CCH<sub>2</sub>OH/Ir(111) by rev-vdW-DF2 -> shortest bond from adsorbate C to surface Ir 2.02 Å, C-C bond length within the adsorbate 1.51 Å, longest C-H bond length within the adsorbate 1.11 Å, C-O bond length within the adsorbate 1.42 Å, O-H bond length within the adsorbate 0.98 Å